{"formula": "titanium indium nitride Ti3InN", "sg": "C2/m, monoclinic", "xc": "r2SCAN meta-GGA", "C44 [GPa]": 85.1, "C55 [GPa]": 54.0, "C66 [GPa]": 84.8, "C15 [GPa]": 1.6, "C25 [GPa]": -26.8, "C35 [GPa]": 12.0}
{"formula": "Mg-Ag-Au compound Mg2Ag3Au3", "sg": "Immm, orthorhombic", "xc": "r2SCAN meta-GGA", "remark": "elastically unstable", "C11 [GPa]": 163, "C12 [GPa]": 37.3, "C13 [GPa]": 95.4, "C22 [GPa]": 163, "C23 [GPa]": 96.3, "C33 [GPa]": 125}